First-principles data

crystal; symmetry; case; functional; remark; result
tetragonal yttrium aluminum oxide YAlO3; I4/mcm; -; r²SCAN; doubtful: it includes the strain energy of another functional's geometry; energy relative to the R-3c phase 20.88 meV atom⁻¹
monoclinic cobalt mercury oxide CoHg3O4; Cm; -; r²SCAN; -; "density of states within about 0.4 eV of the Fermi energy 0.292 states/eV per atom; maximum local spin moment 2.296 μ_B"
Hf2TiNiSi8; Pm; +4.5% biaxial strain in the (001) plane, other dimensions held; PBE; -; density of states within about 0.4 eV of the Fermi energy 0.320 states/eV per atom
Si2GeO6; C2; +0.75% uniaxial strain along [100]; GLLB-SC; -; conduction-band effective mass 0.60 m0
orthorhombic Ta2Nb4AsP5; Imm2; uniaxial strain ε = +1% along [001]; r²SCAN; -; "longest Ta bond length in the first coordination shell 2.593 Å; average lateral strain -0.249 %"
trigonal barium lead titanium oxide Ba2PbTi3O9; P-3m1; -; r²SCAN; -; mean atomic volume 13 Å³/atom
CrHI; P63/mmc; on the lattice of VHI; PBE; -; "average nearest-neighbor distance 2.115 Å; average Cr-site bond length (2 nearest neighbors) 1.787 Å"
Ga4Se3S; P3m1; -4.5% biaxial strain in the (0001) plane, other dimensions held; HSE06@PBE; -; theoretical smallest valence-to-conduction band gap at the same k-point 2.799 eV